Calculated properties

A surface W atom (bonded to H and 10 W, and to Si of the adsorbate; level with the adsorbate-free surface's top heavy atom; one of 2 alike) beside intact adsorbed SiH2I2 on clean W(110) surface (0.88 nm⁻² coverage) was studied in r2SCAN+rVV10 (remark: at best metastable, as a reacted form is lower), where its r(W-H) equals 1.85 Å, its shortest W–W bond length equals 2.68 Å, its longest W–W bond equals 3.27 Å and its r(W_surf–Si_ads) equals 2.47 Å.